Computed values

* titanium aluminum carbide 312 MAX phase, germanium on the carbon site (Ge_{C}), 1 in 16: HSE06 density of states within about 0.4 eV of the Fermi level 0.238 states/eV per atom
* Al3 Cu2 Sr1 [Cmcm], neutral boron interstitial defect (Bᵢ), 24-atom cell: HSE06 density of states within about 0.4 eV of the Fermi level 0.263 states/eV per atom
* MnP-type palladium monosilicide [Pnma], arsenic on the silicon site (As_{Si}), 1 in 16: rev-vdW-DF2 density of states within about 0.4 eV of the Fermi level 0.301 states/eV per atom
* ordered W₀.₅Mo₁.₅CuAl₅ [Cmmm], neutral copper vacancy (V_{Cu}), 32-atom cell: r2SCAN+SOC density of states within about 0.4 eV of the Fermi level 0.153 states/eV per atom
* Pd4 Rh1 [R-3m], neutral palladium vacancy (V_{Pd}) (next to 9 Pd and 3 Rh), 35-atom cell: r2SCAN density of states within about 0.4 eV of the Fermi level 1.589 states/eV per atom
* La8SiSb5 [I-4], neutral La vacancy (9-fold site), 28-atom cell: r2SCAN density of states within about 0.4 eV of the Fermi level 0.790 states/eV per atom
* ordered Zr₀.₅Ti₀.₅Te₂ [P2/m], tin on the tellurium site (Sn_{Te}) (next to 1 Ti and 2 Zr), 1 in 16: rVV10 density of states within about 0.4 eV of the Fermi level 0.604 states/eV per atom
* Ag4 In8 La1 [C2/m]: HSE03 density of states within about 0.4 eV of the Fermi level 0.308 states/eV per atom
* NiFe [P2/m]: HSEsol density of states within about 0.4 eV of the Fermi level 0.423 states/eV per atom, spin polarisation near the Fermi level -46.91 %, largest spin moment on one atom 3.151 μB [lab value: Fe0.5Ni0.5 (alloy, Fm-3m): ordered moment 2.54 μB (single crystal, for Fe, 300 K, disordered, neutron scattering)]
* Mg1 Pd1 Sr1 [Pnma]: optB88-vdW density of states within about 0.4 eV of the Fermi level 0.431 states/eV per atom
* Ag15 Pt1 [P-6m2], neutral silver vacancy (V_{Ag}) (site 2 of 5), 32-atom cell: SG4 density of states within about 0.4 eV of the Fermi level 0.311 states/eV per atom
* S2 Ta1 Te2 W1 [P-6m2], bismuth on the tellurium site (Bi_{Te}), 1 in 8: optB88-vdW density of states within about 0.4 eV of the Fermi level 0.516 states/eV per atom